Calculated properties

At the G0W0@r2SCAN level, trigonal molybdenum(VI) oxide in P31m shows a computed difference between the direct and fundamental G0W0 band gaps without excitonic effects of 0.38 eV. According to G0W0@r2SCAN, hexagonal La2Ti4O11 in P63 has a computed difference between the direct and fundamental G0W0 band gaps without excitonic effects of 0.11 eV. According to G0W0@r2SCAN, monoclinic Sc2Ti3O9 in C2/c has a computed difference between the direct and fundamental G0W0 band gaps without excitonic effects of 0.13 eV. At the G0W0@r2SCAN level, NaAsP2S6 in P1 shows a computed difference between the direct and fundamental G0W0 band gaps without excitonic effects of 0.47 eV.